First-principles data

Compound & Space group & System & Functional & Calculated gap between filled and empty levels [eV] \\
\hline
monoclinic Ga$_7$As$_3$Sb$_4$ & Cm & Si$_\text{Ga}$ (site 5 of 7), sublattice concentration 1/21 & HSE06 & 0.000 \\